Computed values

| formula | system | functional | remark | log10(kf/s⁻¹) at 300 °C starting from the adsorbed pre-reaction complex | log10(kf/s⁻¹) at 400 °C starting from the adsorbed pre-reaction complex |
|---|---|---|---|---|---|
| hydroxylated α-cristobalite SiO2(101) (single silanols, 4.9 OH/nm²) | reaction O-H* + SiMe4 → O-SiMe3* + CH4 (first ligand exchange), simulation cell of area 1.63 nm² | transition-state theory on r2SCAN+rVV10 | this method missed its lab check on barriers | -4.3 | -2.1 |